DFT results

Crystal	System	Theory	Remark	Quadrupole coupling C_Q of ¹⁷O [MHz]	Field-gradient asymmetry η
am-InGaZnO₄	O atom (of a hydroxyl; neighbours Ga at 1.92 Å (which has 5 O), Ga at 2.06 Å (5 O); H at 0.979 Å; 0.98 Å from the defect) at interstitial H (charge -1; as a hydroxyl; nearest metals Ga at 2.4 Å, Ga at 2.6 Å, Zn at 2.9 Å, In at 2.9 Å and Zn at 3.0 Å)	HSE06 on r2SCAN geometries	such values missed their lab check; a learned potential made the glass; it may ionize in a larger cell; metals trap two of the electrons, and in HSE06 such forms are almost never as stable as charge +1; includes a lasting rearrangement of the glass	7.26	0.69